DFT results

We ran r2SCAN+rVV10 on CoCp2 adsorbed on θ-TaN(0001), with a full layer of NH in the places of the next N (molecular adsorption, coverage 1.12 nm⁻²) (remark: the program warned about an electronic state; an idealized termination) and found that its shortest adsorbate-surface H(ads)···Ta(surf) contact (non-bonded) is 3.46 Å.